First-principles data

| compound | space group | case | functional | remark | CBM effective mass [m_0] |
|---|---|---|---|---|---|
| Ga2Sr3As4 | C2/c | (100) plane strained biaxially by +1.6%, remaining dimensions unchanged | r2SCAN | - | 0.35 |
| BeMg3S2Se2 | R3m | - | PBEsol | - | 0.22 |
| lithium niobate-type magnesium titanate | - | uniaxial [1-100] strain of +1.5% | LDA | doubtful | 1.85 |
| CdPb2Cl6 | P-31m | - | LDA | - | 0.61 |
| C20H18 | C2 | ε_biax = +2.4% in the (001) plane | rVV10 | - | 3.64 |
| Ga7N2P5 | I-4m2 | - | SG4 | - | 0.08 |
| GaBP2 | P-4m2 | - | PBEsol | doubtful: the gap is so narrow that the bands may be inverted | 0.25 |
| AlN | Fm-3m | - | PBEsol | - | 0.39 |
| Pb2Zn2SSe3 | P3m1 | - | PBEsol | - | 0.37 |
| WMg3N4 | C2/m | - | PBEsol | - | 1.12 |
| HgK2Rb2P2 | R-3m | - | BEEF-vdW | - | 0.28 |
| ordered CdS0.25Se0.5Te0.25 | P-4m2 | uniaxial [001] strain of -0.5% | PBEsol | - | 0.05 |